First-principles data

the gas-phase dissociative electron attachment e⁻ + RuEt → Ru + C2H5⁻ was studied in r2SCAN-D4//ωB97X-D3(BJ) (remark: not checked against measurements; a species has a lower, rearranged form; an atom's spin-orbit lowering may be too small), where its thermochemical threshold at 0 K equals 2.53 eV.
the gas-phase EI fragmentation pathway Cu(CO)2 + e⁻ → [Cu(CO)]⁺ + CO + 2e⁻ was studied in r2SCAN-D4//ωB97X-D3(BJ) (remark: not checked against measurements), where its thermochemical threshold at 0 K equals 8.67 eV.
the gas-phase dissociative ionization e⁻ + Hf(NEtMe)4 → Hf(NEtMe)3 + NEtMe⁺ (rearranged) + 2 e⁻ was studied in PBE0-D3(BJ)//ωB97X-D3(BJ) (remark: not checked against measurements), where its thermochemical threshold at 0 K equals 9.21 eV.
the ionizing collision of an electron with a free CoCl molecule yielding Co + Cl⁺ + 2e was studied in r2SCAN-D4//ωB97X-D3(BJ) (remark: not checked against measurements; the double hybrid and the other functionals disagree), where its thermochemical threshold at 0 K equals 16.98 eV.
Within ωB97M-V//ωB97X-D3(BJ), the gas-phase ion-pair formation e⁻ + MoMe6 → MoMe5⁺ (rearranged) + CH3⁻ + e⁻ (remark: not checked against measurements) is found to have a thermochemical threshold at 0 K of 7.29 eV.
Within B2GP-PLYP-D3(BJ)//ωB97X-D3(BJ), the gas-phase dissociative ionization e⁻ + ReOCl → ReO + Cl⁺ + 2 e⁻ (remark: not checked against measurements; a ground state's spin is unsure; lacks the spin-orbit correction) is found to have a thermochemical threshold at 0 K of 17.57 eV.
Within PBE0-D3(BJ)//ωB97X-D3(BJ), the gas-phase dissociative ionization e⁻ + Ir(chd) → Ir + chd⁺ + 2 e⁻ (chd: 1,3-cyclohexadiene) (remark: not checked against measurements; includes a large, rough spin-orbit shift) is found to have a thermochemical threshold at 0 K of 10.16 eV.
Within PBE0-D3(BJ)//ωB97X-D3(BJ), the gas-phase EI fragmentation pathway W(C6H6)(CO)2 + e⁻ → [W(CO)2]⁺ + C6H6 + 2e⁻ (remark: not checked against measurements; a ground state's spin is unsure) is found to have a thermochemical threshold at 0 K of 10.86 eV.